Q: What does SCAN give for a (10-10) slab of wurtzite Si0.5Ge0.5 (space group P63mc) (10.2-Å-thick slab passivated with hydrogen) (remark: doubtful: it includes the strain energy of another functional's geometry)?
A: The E_surf with the bulk solid and H2 molecules as reference states is 0.242 J m-2.

Q: What does PET-MAD-S 1.6 (machine-learned potential) give for a (110) slab of 3C-silicon carbide (9.2-Å-thick slab passivated with hydrogen)?
A: The E_surf with the bulk solid and H2 molecules as reference states is 0.073 J m-2.

Q: What does r²SCAN give for a (110) slab of zincblende Sn0.5Ge0.5 (6.6-Å-thick slab passivated with hydrogen) (remark: doubtful: it includes the strain energy of another functional's geometry)?
A: The E_surf with the bulk solid and H2 molecules as reference states is 0.413 J m-2.

Task: estimate the revPBE result for a (111) slab of diamond cubic silicon (space group Fd-3m) (12.6-Å-thick slab passivated with hydrogen) (remark: doubtful: it includes the strain energy of another functional's geometry).
Answer: E_surf with the bulk solid and H2 molecules as reference states 0.122 J m-2